We ran DFT (LDA) on Al₂GaSb₃ (Cc, #9) (remark: doubtful: it includes the strain energy of another functional's geometry) and found that its energy relative to the Cm ordering is 0.134 meV/atom.